DFT results

- hexagonal Ga$_2$FeZr$_6$ in P-62m: r2SCAN meta-GGA lattice constant a 7.821 Å, lattice constant c 3.358 Å, density 6.933 g/cm³, mean distance to the nearest neighbour 2.757 Å, mean distance from Ga to its 11 nearest neighbours 3.018 Å
- cubic Rh$_3$Nb in Pm-3m, Pd incorporated on the Rh sublattice, doped with 8.33% palladium: LDA (VWN) density of states within about 0.4 eV of the Fermi level 0.652 states/eV per atom